At the DFT-r2SCAN level, the 193Ir Mössbauer spectrum of Ti3Ni2Ir (Cmmm) shows a quadrupole splitting (QS) at the Ir site of -1.87 mm/s, a zz component of the Ir electric-field-gradient tensor in its principal axis system of -11.2 ×10²¹ V/m² and a η of the EFG at Ir of 0.70. According to DFT-HSE06, Fe4TeSe3 (Amm2) has a calculated energy band gap of 1.89 eV.